Formula & Space group & Case & Theory & Cell volume per atom [A^3/atom] \\
\hline
Y2Pt3AuAl2 & P3m1 & - & DFT (LDA) & 18 \\
Sc2PBi & P63/mmc & - & hybrid DFT (HSE06) & 23 \\
Mg2Zn5S5Te2 & R3m & - & PET-OMat-S (machine-learned potential) & 24 \\
ordered In₀.₂₅Al₀.₇₅Sb & P3m1 & (112̄0) plane strained biaxially by +3% & PBE0 & 32 \\
MgCd₂ZnS₄ & Pm & - & DFT (r2SCAN) & 23 \\
CsRbAuI & F4̄3m & - & OFR2 & 40 \\
SrCa₃Sn₂O₈ & Pm & - & r2SCAN+rVV10 & 13 \\
Cs₂RuBr₂Cl₄ & I4/mmm & - & DFT (PBEsol) & 30 \\
CaY₂SnO & P4/mmm & - & rSCAN & 22 \\
Y₂Cu₃Ga & Cm & - & MACE-MPA-0 (machine-learned potential) & 19 \\
Au₆In & P4/mmm & - & DFT (PBEsol) & 19 \\
BeTe & F4̄3m & -0.75% [110] uniaxial strain & CAM-B3LYP & 22 \\
ZrRu2Ge & Fm-3m & - & DFT (r2SCAN) & 15 \\
GeNb₃C₃Sn & R3m & - & hybrid DFT (HSE06) & 16 \\
CaIn₂O₄ & Cmcm & (100) plane strained biaxially by +0.5% & r2SCAN+D4 & 13 \\
Ca₂Zn₂SiGe & P6̄m2 & - & DFT (PBEsol) & 21 \\